First-principles data

HfS2, sheet, two layers, turned 180°, S over Hf by HSE06@PBE → valence band maximum below the vacuum level 6.9 eV
indium monotelluride, two-dimensional (2D) nanosheet, parallel-stacked bilayer with Te in the hollow position by HSE03 (remark: doubtful) → valence band maximum below the vacuum level 5.2 eV
GeC, sheet, two layers, parallel, C over Ge by SCAN (remark: doubtful) → valence band maximum below the vacuum level 4.7 eV
LaLuGeI2, two-dimensional (2D) nanosheet by PBE+D3(BJ) (remark: doubtful) → valence band maximum below the vacuum level 4.6 eV
Sb2SeTe2, two-dimensional (2D) nanosheet, bilayer, one layer rotated by 180°, Te directly above Sb by LDA (remark: doubtful) → valence band maximum below the vacuum level 5.3 eV
indium monoselenide, two-dimensional (2D) nanosheet, bilayer, one layer rotated by 180°, Se directly above Se by PBE+D3(BJ) → valence band maximum below the vacuum level 5.7 eV
molybdenum disulphide, two-dimensional (2D) nanosheet by MS2 → valence band maximum below the vacuum level 6.1 eV
BiSbSTe2, two-dimensional (2D) nanosheet by r2SCAN+rVV10 (remark: doubtful) → valence band maximum below the vacuum level 5.3 eV